one-shot HSE06 on r2SCAN+rVV10 orbitals and geometries predicts that a free-standing (001) slab of antipolar orthorhombic (Pbca) ZrO2 with 6 cation layers (indexed on a 10.1 × 5.3 × 5.1 Å cell, at -1.5% biaxial strain, bare) (remark: not checked against measurements) has a surface energy (mean of both faces, relative to the equally strained crystal) of 1.69 J/m2, an energy relative to the bulk monoclinic (P21/c) phase without strain of 524.3 meV per cation and an energy of the equally strained crystal that it was cut from relative to the bulk monoclinic (P21/c) phase without strain of 72.3 meV per cation.
r2SCAN+rVV10 gives a free-standing (211) slab of antipolar orthorhombic (Pbca) Hf0.5Zr0.5O2 with 5 cation layers (indexed on a 10.0 × 5.2 × 5.1 Å cell, Hf and Zr in alternate planes, bare) (remark: not checked against measurements) a surface energy (mean of both faces) of 1.56 J/m2, an energy relative to the bulk monoclinic (P21/c) phase of 460.3 meV per cation, an energy of the crystal that it was cut from relative to the bulk monoclinic (P21/c) phase of 21.6 meV per cation and a magnitude of the difference between its faces' vacuum levels of 0.05 eV.
r2SCAN+rVV10 predicts that a free-standing (-101) film of 8 cation layers cut from monoclinic (P21/c) HfO2 (with 3 × (O replaced by NH) on each face per 35 Å² cell) (remark: not checked against measurements) has a surface energy (mean of both faces, relative to the crystal and free NH3 and H2O at 0 K) of 3.20 J/m2, an energy relative to the bulk monoclinic (P21/c) phase and free NH3 and H2O at 0 K of 865.0 meV per cation and an energy change from the bare film (per O replaced by NH, taking up NH3 and giving off H2O, negative if favorable) of 0.971 eV.
LDA on r2SCAN+rVV10 geometries gives anatase TiO2 (001) (bulk I41/amd, free-standing slab, 6 cation layers) (2×2 cell, with 6 H2O taken up on each face per 57 Å² cell) (remark: the same calculation in r2SCAN+rVV10 missed its lab check) a surface energy (mean of both faces, relative to the crystal and free H2O at 0 K) of -0.94 J/m2 and an energy change from the bare film (per H2O taken up, negative if favorable) of -1.346 eV.